Simulation summary

[r²SCAN molecular dynamics] initially bare Al(110), then modified (added F: 6.7 per nm²), recoil ejection of AlF from the surface, kick along the outward normal to the group AlF as a whole, which has 4 Al-F bonds to the surface and whose Al lies 1.64 Å below the highest atom, 0.90 nm² cell at 0 K, one trajectory after a recoil of 8.25 eV: rise of the AlF (at 9.04 fs) = 0.52 Å, rise of the AlF (at 21.25 fs) = 1.07 Å, rise of the AlF (at 37.35 fs) = 1.53 Å, rise of the AlF (at 63.5 fs) = 2.02 Å, rise of the AlF (at 92.76 fs) = 2.53 Å